## BaZrN2 (P4/nmm)
r2SCAN + spin-orbit coupling results
valence spin splitting: 0.00 meV
valence spin splitting coefficient α: 0.00 eV Å
conduction spin splitting: 0.00 meV
conduction spin splitting coefficient α: 0.00 eV Å

## K₂AgVSe₄ (Fddd, no. 70)
r2SCAN+rVV10 results
energy of formation: -0.99 eV/atom